Simulation summary

r²SCAN run on Y5BS4 (space group I4/m) finished: reflectivity at 450 nm = 22 %, reflectivity at 550 nm = 25 %, reflectivity at 633 nm = 39 %, reflectivity at 650 nm = 39 %
r2SCAN+rVV10 run on K2BaCaSb2 (space group Pmc21) finished: average electron effective mass = 0.39 m₀
r²SCAN run on RaPdF6 (space group R-3m) finished: average Bader charge of Ra = 1.82 e, average Bader charge of Pd = 1.90 e, average Bader charge of F = -0.62 e
r2SCAN shifted to the HSE06 gap run on Cd3NpO6 (space group R-3) finished: photon energy hν at the 1 per micron onset of direct absorption = 4.16 eV, theoretical offset of the absorption onset above the band gap = 0.43 eV, photon energy hν at the 10 per micron onset of direct absorption = 4.30 eV, linear absorption coefficient (direct transitions, 589 nm) = 0.00 per μm, photovoltaic efficiency limit of a 0.5 μm film from direct optical transitions = 0.1 %
r²SCAN run on Ba2Sr3Al5Ge (space group P-6m2) finished: color coordinate L* = 78, color coordinate a* = -3, b* value = 6, chroma (C*ab) = 6
r2SCAN+rVV10 run on YVSeS3 (space group P-1) finished: V–S nearest-neighbor distance = 2.15 Å, V–Se nearest-neighbor distance = 2.23 Å, Y–S nearest-neighbor distance = 2.77 Å
r²SCAN run on Ti5Bi (space group Cmmm) finished: plasma energy = 1.99 eV, rms Fermi velocity ⟨v_F²⟩^(1/2) = 1.82 ×10⁵ m/s, interconnect figure of merit ρλ = 24.4 ×10⁻¹⁶ Ω m², minimum plasma energy ħω_p = 1.48 eV, largest principal plasma frequency = 2.29 eV, resistivity–mean free path product along the best axis = 19.6 ×10⁻¹⁶ Ω m²
r²SCAN run on La3RuPd2 (space group Cmmm) finished: ⟨V_Bader⟩(La) = 21.7 Å^3, ⟨V_Bader⟩(Ru) = 25.8 Å^3, ⟨V_Bader⟩(Pd) = 26.1 Å^3
r2SCAN+U run on RbFeTc2O8 (space group P-3m1) finished: Tc–O nearest-neighbor distance = 1.72 Å, Fe–O nearest-neighbor distance = 2.05 Å, Rb–O nearest-neighbor distance = 2.99 Å
r²SCAN run on La3Fe2Si7 (space group Cmmm) finished: Vzz at the Fe nucleus = 2.12 ×10²¹ V/m², Fe quadrupolar asymmetry parameter ηQ = 0.49
r²SCAN run on Sc2RuZn2 (space group I4/mmm) finished: Im ε_inter at ħω = 0.5 eV = 9.1, Im ε_inter at ħω = 0.75 eV = 38, Im ε_inter at ħω = 1 eV = 30, Im ε_inter at ħω = 1.25 eV = 28, Im ε_inter at ħω = 1.5 eV = 32, Im ε_inter at ħω = 2 eV = 28
r²SCAN run on TiCu2Zn2 (space group Immm) finished: DOS at EF = 0.46 per eV per atom
r2SCAN+U run on EuPdGe3 (space group I4mm) finished: average europium spin moment with its induced spin polarisation included = 7 Bohr magnetons
r²SCAN run on Ba2PdPtIn4 (space group Amm2) finished: ⟨V_Bader⟩(Ba) = 28.3 Å^3, ⟨V_Bader⟩(Pd) = 24.6 Å^3, ⟨V_Bader⟩(Pt) = 27.8 Å^3, ⟨V_Bader⟩(In) = 27.2 Å^3
r2SCAN+rVV10 shifted to the HSE06 gap run on Ag2PbSeS (space group I4cm) finished: refractive index for 589 nm light polarised normal to the c axis = 4.60, nc(589 nm) = 3.82
r²SCAN run on MgZrZn3 (space group Cmcm) finished: reflectivity at 450 nm = 59 %, reflectivity at 550 nm = 57 %, reflectivity at 633 nm = 60 %, reflectivity at 650 nm = 60 %